Calculations on a single Cu adatom on Co(0001) with a quarter monolayer of I with RPBE (remark: the added element's arrangement is assumed) yield a d_min(adatom–Co) at the saddle point of the lowest-energy hopping path of 2.42 Å, a transition-state height above the clean surface's topmost atom, for the lowest-barrier hop of -0.13 Å, a net Bader charge at the saddle point of the lowest-energy hopping path of 0.28 e and an absolute Hirshfeld spin moment of the adatom at the saddle point of the easiest hop of 0.03 Bohr magnetons.